Computed values

Compound & Symmetry & Case & Method & Result \\
\hline
InAs & Imm2 & Cd atom occupying an In lattice site, (110)-oriented, in-plane biaxial strain of +2.25%, 1 of 16 sites doped & vdW-DF-C09 & calculated energy gap between occupied and unoccupied states 0.000 eV \\
ordered Hf$_{0.5}$Zr$_{0.5}$Ge$_{0.5}$Sn$_{0.5}$O$_4$ & I$\bar{4}$ & neutral interstitial H atom, calculated in a cell of 24 atoms & HSE06@PBE & calculated energy gap between occupied and unoccupied states 2.471 eV; net magnetic moment of the simulation cell (spin only) 1 μB; largest on-site spin moment 0.208 μB \\
ordered Ge$_{0.625}$Si$_{0.375}$ & P3m1 & neutral interstitial Si, calculated in a cell of 32 atoms & r2SCAN & calculated energy gap between occupied and unoccupied states 0.000 eV \\
Bi$_5$Sb$_3$ & R3m & Sn atom occupying a Bi lattice site (next to 3 Sb), x_Sn = 20% & r2SCAN & calculated energy gap between occupied and unoccupied states 0.000 eV \\